Calculated properties

Compound & Space group & System & Theory & Isotropic hyperfine parameter A$_{iso}$ of ¹⁴N [MHz] & Dipolar hyperfine coupling T of ¹⁴N (A∥ = A$_{iso}$ + 2T) [MHz] & ¹⁴N NQCC [MHz] & N↑ − N↓ in the atom's Voronoi cell [electrons] \\
\hline
Si2N2O & Cmc21 & Zn on Si's site, charge -1, spin 1/2, about C1 symmetry, nucleus: N with 2 Si at 1.73 Å and 1 Zn at 2.03 Å, with the most spin & PBEsol on HSE06 geometries & 13.1 & 24.7 & 2.66 & 0.533 \\